{"formula": "(100)-oriented orthorhombic LaNi₂GeN surface", "sg": "Cmcm, #63", "case": "5.5 Å thick film", "xc": "r2SCAN", "work function [eV]": 3.88}